Compound  Symmetry  System  Theory  Result
cubic RbCo2F6  F-43m, No. 216  transition: Curie  r²SCAN+U fit to orders, Monte Carlo  Curie temperature from exchange parameters fitted to energies of magnetic configurations 278 K
trigonal SrPa2O6  P-3m1, No. 164  -  HSE06  calculated minimum vertical gap between the valence and conduction bands 5.17 eV; crystal density 8.59 g/cm3
NiC2N2H8(C2O4)  C2/m  -  r²SCAN+rVV10  largest local moment 1.64 μB; spontaneous magnetization 0.00 T; ferromagnetic stabilization energy relative to the lowest competing magnetic order -17 meV per magnetic atom
orthorhombic LuMnB4  Cmmm, No. 65  -  r²SCAN  largest local moment 1.85 μB; spontaneous magnetization 0.00 T; unsigned degree of spin polarisation at EF 0.0 %; ferromagnetic stabilization energy relative to the lowest competing magnetic order -16 meV per magnetic atom
monoclinic Ba2IrPt2B2  C2/m, No. 12  -  r²SCAN  formation energy per atom -0.6 eV/atom
tetragonal MnScO4  I41/amd, No. 141  -  r²SCAN+U  largest local moment 1.53 μB; spontaneous magnetization 0.00 T; ferromagnetic stabilization energy relative to the lowest competing magnetic order -7 meV per magnetic atom
ReOs2  Pnma  -  r²SCAN  total magnetic moment per atom 0.0 μ_B/atom
orthorhombic Cs2Bi2MnS5  Pnma, No. 62  -  r²SCAN+rVV10  largest local moment 4.12 μB; spontaneous magnetization 0.00 T; ferromagnetic stabilization energy relative to the lowest competing magnetic order -60 meV per magnetic atom
triclinic Rb2Tl8S5  P1, No. 1  -  r²SCAN+rVV10  atomic volume 30 Å3/atom
hexagonal Rb4Sr(O2)3  P-6, No. 174  -  r²SCAN  high-frequency dielectric constant ε∞ (r2SCAN) 2.56
monoclinic potassium hexaiodorhenate(IV)  P21/c, No. 14  -  r²SCAN  crystal density 4.66 g/cm3; E_hull (compound itself excluded from the hull) -6 meV/atom; cohesive energy of the solid 2.68 eV/atom
Sc4Ir7Si6  Im-3m  -  GGA-PBEsol  total magnetic moment per atom 0.0 μ_B/atom